Calculated properties

When aqueous [Y(C3H2O4)(OH)(H2O)4] (pentagonal bipyramidal, singlet, ligand bound by 2 carboxyl O; ligand, in any protonation state: malonate) is calculated with B3LYP-D4/C-PCM with no outer waters, the bond length r(Y–O) to the ligand's carboxyl group is 2.297 angstrom, the yttrium–hydroxide bond length is 2.106 angstrom, the shortest Y–O(aqua) bond length is 2.431 angstrom and the longest Y–O(aqua) distance is 2.461 angstrom.